Simulation summary

- amorphous In-Ga-Zn oxide (In:Ga:Zn = 3:2:1), In atom (neighbours O at 2.13, 2.13, 2.14, 2.16, 2.17 and 2.35 Å; nearest metal Ga at 2.98 Å; 2.5 Å from the defect) at interstitial H (charge +1; as a hydroxyl; nearest metals In at 2.5 Å, In at 2.5 Å, In at 2.6 Å, In at 3.1 Å and Ga at 3.3 Å): LAK on r²SCAN geometries (remark: such values missed their lab check, which had only other elements; a learned potential made the glass) C_Q(¹¹⁵In) 180 MHz, quadrupolar asymmetry 0.24
- MoF5* → MoF4* + F* on Mo(110) precovered with 10.7 CO/nm², 1.12 nm² cell: harmonic transition-state theory on optB88-vdW//rev-vdW-DF2 (remark: the same calculation in rev-vdW-DF2 missed its lab check on clean surfaces' barriers; may be too fast, as any rise to the separated fragments isn't counted) decadic logarithm of the forward rate coefficient in s⁻¹ at 200 °C 10.2, decadic logarithm of the forward rate coefficient in s⁻¹ at 300 °C 10.6, decadic logarithm of the forward rate coefficient in s⁻¹ at 400 °C 10.9
- 4H-silicon carbide in P63mc, no. 186, F–Ti defect pair (F(i)–Ti(Si)), 4H polytype, charge -1, on the Si site with 4 C at 1.89 to 1.90 Å: r²SCAN (remark: such values missed their lab check) initial-state shift in C 1s core-electron binding energy (ΔCEBE) from its perfect-crystal value, for a single atom 3.0 Å from the defect center -0.93 eV, initial-state shift in Si 2p core-electron binding energy (ΔCEBE) from its perfect-crystal value, for a single atom 3.5 Å from the defect center -0.31 eV, average change in silicon 2p binding energy from its perfect-crystal value for 2 atoms 3.9 Å from the defect center (initial-state approximation) -0.32 eV, average change in silicon 2p binding energy from its perfect-crystal value for 2 atoms 4.7 Å from the defect center (initial-state approximation) -0.52 eV
- α-cristobalite SiO2(101) with 4.9 single silanols per nm², reaction O-SiHMe2* + H2O → O-SiMe2(OH)* + H2 (co-reactant's ligand exchange; following O-H* + SiH2Me2 → O-SiHMe2* + H2; the grafted Si is bonded to one O of the surface), 1.63 nm² cell: transition-state theory on rev-vdW-DF2//r²SCAN+rVV10 (remark: r2SCAN+rVV10 missed its lab check on barriers) base-10 logarithm of the forward reaction rate (s⁻¹ per vacant site) for the gaseous reactant at 1 Torr and 100 °C -9.9, base-10 logarithm of the forward reaction rate (s⁻¹ per vacant site) for the gaseous reactant at 1 Torr and 200 °C -7.8, base-10 logarithm of the forward reaction rate (s⁻¹ per vacant site) for the gaseous reactant at 1 Torr and 300 °C -6.5, base-10 logarithm of the forward reaction rate (s⁻¹ per vacant site) for the gaseous reactant at 1 Torr and 400 °C -5.5, log10 of the rate constant (s⁻¹) for reaction from the adsorbed state at 100 °C -7.7, log10 of the rate constant (s⁻¹) for reaction from the adsorbed state at 200 °C -4.0
- [Y(C5H7O2)(OH)(H2O)5]+ (solvent: water), square antiprismatic, singlet, ligand bound by 2 carbonyl O; ligand, in any protonation state: acetylacetonate: ωB97M-V/SMD//B3LYP-D4 with no outer waters lowest Wiberg bond order from Y to the ligand's carbonyl O 0.37, highest Wiberg bond order from Y to the ligand's carbonyl O 0.40, WBO(Y–OH) 0.63, smallest Y–O(water) Wiberg bond index (WBI) 0.25, max Wiberg BO for Y–aqua bonds 0.28
- magnesium zinc oxide (MgZnO2) in Pmc21, no. 26, Ag-for-Mg substitution, an ordered alloy: DD-RSH-CAM (remark: a charge may not be stable; this method missed its lab check on levels) emission FWHM at 300 K for electron capture in charge state 0 0.71 eV
- MoO2Cl2 + SiF4 → MoO2ClF + SiClF3 (gas-phase ligand exchange): transition-state theory with Eckart tunneling on ωB97M-V//ωB97X-D3(BJ) (remark: not checked against measurements) log10 of the per-collision reaction probability at 100 °C in the high-pressure limit -19.2, log10 of the per-collision reaction probability at 200 °C in the high-pressure limit -16.2, log10 of the per-collision reaction probability at 300 °C in the high-pressure limit -14.3, log10 of the per-collision reaction probability at 400 °C in the high-pressure limit -12.9
- Cl interstitial in amorphous In-Ga-Zn-O (In:Ga:Zn = 1:1:4), charge -1, as a chloride ion, with Cl bonded to Zn at 2.43 Å, In at 2.57 Å, Zn at 2.77 Å: r²SCAN (remark: a learned potential made the glass) highest defect-mode frequency in the harmonic, fixed-host approximation 243 cm-1, Bader effective charge of that Cl -0.68 e
- diamond cubic Si in Fd-3m, Ge on Si's site next to S on Si's site, charge +1, spin 1/2, about C3v symmetry, nucleus: Si with 3 Si at 2.35 Å and 1 Ge at 2.36 Å, 2.36 Å from the atom with the most spin, mean of 3 alike: HSE06 (remark: the isotropic part lacks core polarization) ²⁹Si A-tensor principal component of least magnitude 10.9 MHz, middle principal silicon-29 HFC value by magnitude 11.8 MHz, largest-magnitude principal component of A(²⁹Si) 12.7 MHz
- heavily doped β-Ga2O3 (C2/m) in which V occupies 1.67% of the Ga positions (N_V = 6.3×10²⁰ cm⁻³), periodic array of neutral dopants, site beside 6 O, at the undoped r2SCAN lattice, no spin-orbit coupling: LAK on r²SCAN geometries (remark: not checked against measurements) calculated undoped band-gap energy E_g0 3.245 eV
- single Cl-for-O substitution in amorphous-phase InGaZnO4, at an O site originally bonded to Zn at 1.91 Å, In at 2.16 Å, In at 2.16 Å, In at 2.29 Å, Fermi level at the conduction band minimum, against ½Cl2 and ½O2: HISS (remark: a learned potential made the glass; not checked against measurements; one site in one model) defect formation energy E^f[X^q] for q = +1 2.76 eV
- bare a-Al2O3, surface Al atom (bonded to 3 O, and to S of the adsorbate; 0.2 Å below the adsorbate-free surface's top heavy atom) beside intact adsorbed EtSH, coverage 0.90 per nm²: r²SCAN ΔSCF on r²SCAN+rVV10 geometries (remark: its lab check passed, but had no case like this; one small patch, and a learned potential made the glass; its calibration, in a metal, may not carry over; at best metastable, as a reacted form is lower) Al 2p3/2 core ionization energy (relative to the vacuum level of the surface with no adsorbate, calibrated using one experimental peak) 79.31 eV
- zinc-blende BP in F-43m, Pb on B's site: HSE06 (remark: this charge state isn't settled) d_NN(Pb–P) at q = +1 2.34 Å, distance of the Pb atom from the lattice site, charge +1 0.07 Å, d_NN(Pb–P) at q = 0 2.36 Å, distance of the Pb atom from the lattice site, charge 0 0.08 Å
- elementary step AlH3(N(CH3)3)(ads) → AlH2(N(CH3)3)(ads) + H(ads) on Ru(0001) bearing a Cl precoverage of 5.9 nm⁻², 1.02 nm² cell: r²SCAN+rVV10//rev-vdW-DF2 (remark: the same calculation in rev-vdW-DF2 missed its lab check on clean surfaces' barriers; no saddle, as the path falls straight to the products) proposed-path barrier height above the adsorbed initial state 0.00 eV, barrier along the proposed path, relative to the gas-phase reactant -3.97 eV
- wurtzite Al0.67Sc0.33N(0001) thin-film capacitor with its top and bottom Mo(110) electrodes shorted together, 8 cation planes thick, ordered alloy with zigzag chains of the rarer cation, bcc Mo strained to fit the film, abrupt single-domain model, with Al in place of all the outermost cations at its top interface, at the bottom electrode: LDA on r²SCAN+rVV10 geometries (remark: the same calculation in r2SCAN+rVV10 missed its lab check; includes any change in the interface's bonding) change in the interfacial barrier E_C − E_F on ferroelectric switching (P away from minus toward the electrode) -0.47 eV
- lone zirconium atom on a free-standing one-layer 1H-MoSe2 membrane with one missing Se atom in the top face: rev-vdW-DF2 on r²SCAN+rVV10 geometries (remark: the same calculation in r2SCAN+rVV10 missed its lab check) binding energy at the most stable site, relative to the free atom (positive = bound) 6.90 eV, energy change from an adatom on the pristine sheet to the most stable site -4.33 eV